Simulation summary

m-hafnium dioxide, defect pair of a Cu interstitial defect and Lu at the Hf position, charge +1, spin 1/2, about C1 symmetry, nucleus: Hf with 7 O at 2.05 to 2.20 Å and 1 Cu at 2.55 Å, 2.55 Å from the atom with the most spin by DFT-HSE06 => spin-up minus spin-down electron count in the atom's Voronoi cell -0.005 electrons, d-orbital spin population in the atom's PAW sphere -0.004 electrons
zincblende gallium monoarsenide (F-43m, #216), defect pair of an As vacancy and a Ga-on-As antisite defect, charge 0, spin 1/2, about C1 symmetry, nucleus: Ga with 4 Ga at 2.41 to 2.58 Å, part of the defect and with the most spin by DD-PBE0 on HSE06 geometries => spin-up minus spin-down electron count in the atom's Voronoi cell 0.215 electrons
hafnium(IV) silicate (I41/amd, #141), defect pair of Ti at the Hf position and P at the Si position, charge -3, spin 1, about C1 symmetry, nucleus: Si with 4 O at 1.65 to 1.74 Å and 1 P at 2.33 Å, 3.53 Å from the atom with the most spin by PBEsol on HSE06 geometries => spin-up minus spin-down electron count in the atom's Voronoi cell 0.008 electrons
diamond cubic elemental silicon, defect pair of substitutional Se and substitutional In, charge 0, spin 1/2, about C3v symmetry, nucleus: Si with 4 Si at 2.35 to 2.36 Å, 3.86 Å from the atom with the most spin, mean of 3 alike by r²SCAN on HSE06 geometries (remark: probably depends on the cell's size) => spin-up minus spin-down electron count in the atom's Voronoi cell 0.010 electrons
rutile tin(IV) oxide (P42/mnm, #136), defect pair of Ga at the Sn position and Ga at the Sn position, charge -1, spin 1/2, about Cs symmetry, nucleus: Sn with 6 O at 2.05 to 2.09 Å, 3.76 Å from the atom with the most spin by DFT-HSE06 => spin-up minus spin-down electron count in the atom's Voronoi cell 0.000 electrons
4H-SiC (P63mc), As on Si's site next to Cl on C's site, 4H polytype, charge +1, spin 1/2, on the hexagonal site of C and the hexagonal site of Si, about Cs symmetry, nucleus: Si with 3 C at 1.83 Å and 1 Cl at 2.45 Å, with the most spin by PBEsol on HSE06 geometries => spin-up minus spin-down electron count in the atom's Voronoi cell 0.235 electrons
diamond (carbon), defect pair of substitutional Sn and substitutional N, charge 0, spin 1/2, about Cs symmetry, nucleus: C with 4 C at 1.54 to 1.55 Å, 2.52 Å from the atom with the most spin, mean of 2 alike by r²SCAN on HSE06 geometries => spin-up minus spin-down electron count in the atom's Voronoi cell 0.009 electrons
HfZrO4 (Pc), La on Zr's site next to Y on Hf's site, polar orthorhombic phase, Hf and Zr in alternate (001) planes, charge -1, spin 1/2, about C1 symmetry, nucleus: La with 8 O at 2.27 to 2.84 Å, part of the defect, 2.33 Å from the atom with the most spin by PBEsol on HSE06 geometries (remark: this charge is never the stable one) => spin-up minus spin-down electron count in the atom's Voronoi cell 0.035 electrons
zinc-blende GaP (F-43m), O on P's site next to a vacancy of Ga, charge 0, spin 1, about C3v symmetry, nucleus: P with 4 Ga at 2.36 to 2.39 Å, 3.93 Å from the atom with the most spin, mean of 6 alike by PBEsol on HSE06 geometries => spin-up minus spin-down electron count in the atom's Voronoi cell 0.042 electrons
β-gallia, Pb at the Ga position, charge 0, spin 1/2, on the Ga site with 6 O at a mean 2.00 Å, about Cs symmetry, nucleus: Pb with 6 O at 2.19 to 2.35 Å, part of the defect and with the most spin by DFT-HSE06 (remark: this charge is never the stable one) => spin-up minus spin-down electron count in the atom's Voronoi cell 0.298 electrons, Ns↑ − Ns↓ in the atom's PAW sphere 0.326 electrons, site-projected net spin of p character (PAW sphere) -0.021 electrons, d-orbital spin population in the atom's PAW sphere 0.001 electrons
zincite (zinc monoxide), defect pair of Al at the Zn position and Ag at the Zn position, charge +1, spin 1/2, about C1 symmetry, nucleus: Ag with 4 O at 2.10 to 2.40 Å, part of the defect and with the most spin by r²SCAN on HSE06 geometries => spin-up minus spin-down electron count in the atom's Voronoi cell 0.347 electrons
sapphire (aluminium oxide), Co interstitial defect, charge +2, spin 3/2, about Ci symmetry, nucleus: Al with 6 O at 1.83 to 2.01 Å, 3.69 Å from the atom with the most spin, mean of 2 alike by DFT-HSE06 => spin-up minus spin-down electron count in the atom's Voronoi cell 0.002 electrons, site-projected net spin of p character (PAW sphere) 0.001 electrons
hexagonal lanthanum(III) oxide (P-3m1, #164), Zn at the La position, charge -2, spin 1/2, about Cs symmetry, nucleus: La with 7 O at 2.34 to 2.76 Å, 6.16 Å from the atom with the most spin by DFT-HSE06 (remark: this charge is never the stable one) => spin-up minus spin-down electron count in the atom's Voronoi cell 0.003 electrons, d-orbital spin population in the atom's PAW sphere 0.001 electrons, f-electron spin density integrated over the atomic PAW sphere 0.001 electrons
diamond-cubic germanium, defect pair of substitutional N and substitutional In, at the measured lattice, charge -1, spin 1/2, about C3v symmetry, nucleus: Ge with 1 N at 2.06 Å and 3 Ge at 2.49 to 2.51 Å, with the most spin, mean of 3 alike by DD-PBE0 on HSE06 geometries (remark: the cell is far too small for this state; sensitive to the k-mesh) => spin-up minus spin-down electron count in the atom's Voronoi cell 0.061 electrons
alpha-quartz SiO2 (P3221), N on O's site next to S on O's site, charge 0, spin 1/2, about C1 symmetry, nucleus: Si with 2 O at 1.61 to 1.62 Å, 1 N at 1.68 Å and 1 S at 2.09 Å, 1.68 Å from the atom with the most spin by DD-PBE0 on HSE06 geometries => spin-up minus spin-down electron count in the atom's Voronoi cell -0.003 electrons
cubic Y2O3 (Ia-3), Si on Y's site next to interstitial H, charge +1, spin 1/2, on the Y site with 6 O at a mean 2.28 Å, about C1 symmetry, nucleus: Y with 6 O at 2.22 to 2.34 Å, 3.57 Å from the atom with the most spin by PBEsol on HSE06 geometries (remark: this charge is never the stable one) => spin-up minus spin-down electron count in the atom's Voronoi cell 0.009 electrons
wurtzite gallium mononitride (P63mc, #186), defect pair of Zn at the Ga position and Mn at the Ga position, charge -1, spin 2, about Cs symmetry, nucleus: Mn with 4 N at 1.89 to 2.01 Å, part of the defect and with the most spin by DD-PBE0 on HSE06 geometries => spin-up minus spin-down electron count in the atom's Voronoi cell 3.772 electrons
MgO (Fm-3m), Ni on Mg's site, charge 0, spin 1, about Oh symmetry, nucleus: Ni with 6 O at 2.11 Å, part of the defect and with the most spin by DFT-HSE06 => spin-up minus spin-down electron count in the atom's Voronoi cell 1.722 electrons, Ns↑ − Ns↓ in the atom's PAW sphere 0.002 electrons, d-orbital spin population in the atom's PAW sphere 1.712 electrons